DFT results

According to r2SCAN, an isolated Sb solute atom in orthorhombic palladium boride (Pd₂B) (Pnnm, no. 58) has a Pd-site substitutional solution enthalpy of Sb of 2.45 eV, a Pd-site substitutional solution enthalpy of Sb at solute saturation of 2.99 eV, a volume change per Sb atom substituting for Pd of 9.8 Å³ and a Sb_Pd–vacancy binding energy of 1.65 eV.

At the r²SCAN+rVV10 level, the (010) surface plane of orthorhombic cesium holmium cadmium telluride (CsHoCdTe₃) (Cmcm, no. 63) (remark: 4f levels left out) shows a semi-local DFT electron affinity (EA) of 0.99 eV and an ionisation energy I at the semilocal level of 2.82 eV.

According to a learned potential, on slabs that it relaxed and DFT didn't, orthorhombic vanadium carbide (V₃C) (Cmcm, no. 63) has a Wulff-averaged surface energy from slabs optimized by a machine learning interatomic potential without DFT relaxation of 3.25 J m-2, a fractional contribution of the dominant facet family to the Wulff surface area, using MLFF-relaxed rather than DFT-relaxed slabs of 13 %, a Wulff shape flatness (MLIP-relaxed slabs, no DFT relaxation) of 1.187, an equilibrium morphology elongation (slabs optimised with an ML potential, not with DFT) of 1.03 and a Wulff particle sphericity Ψ (surface slabs relaxed by a machine-learning force field, not DFT) of 0.97.

At the HSE06 level, tetragonal GeIn₂MgN₄ (I4̄2m, no. 121) shows a calculated smallest direct gap of 1.99 eV, a calculated band gap in the presence of spin-orbit coupling of 1.98 eV, a density ρ of 5.88 g/cm³ and an energy above the lowest-energy combination of other phases of 79 meV per atom.

According to r²SCAN+rVV10, the (0001) surface plane of 2H-NbS₂ (P6₃/mmc, no. 194) has a surface energy σ of 0.18 J m-2.

At the r2SCAN level, the neutral O vacancy (VO) in orthorhombic cesium ruthenium oxide (Cs₂RuO₄) (Pnma, no. 62) (O-rich growth conditions) shows a defect formation enthalpy ΔH_f of 2.03 eV.

According to r2SCAN, orthorhombic ordered Sn₀.₂₅Ge₀.₇₅O₂ (Immm, no. 71) has a density ρ of 6.42 g/cm³, an energy above the lowest-energy combination of other phases of 42 meV per atom and a crystal binding energy relative to isolated atoms of 4.92 eV per atom.

According to r2SCAN, cubic hafnium boride (HfB₁₂) (Fm3̄m, no. 225) has a bulk modulus K of 242 GPa.